At the DFT-r2SCAN level, PdAg<sub>4</sub>Au<sub>5</sub> (space group No. 123) shows an energy of formation of -0.09 eV per atom.

At the r2SCAN+U level, Cs<sub>3</sub>FeO<sub>4</sub> (space group No. 44) shows a mean Bader basin volume (Cs) of 35.2 Å³, a mean Bader basin volume (Fe) of 8.7 Å³ and a mean Bader basin volume (O) of 18.1 Å³.

At the DFT-r2SCAN level, AgPbF<sub>6</sub> (space group No. 2) shows a mean Bader charge (Ag) of 1.36 e, a mean Bader charge (Pb) of 2.50 e and a mean Bader charge (F) of -0.64 e.

According to r2SCAN+rVV10, Sn3TeSe2 (space group Immm) has an absorption of a small sphere in water (400 to 700 nm) of 8.7 μm²/μm³ and an absorption of a small sphere in water (700 to 1350 nm) of 2.0 μm²/μm³.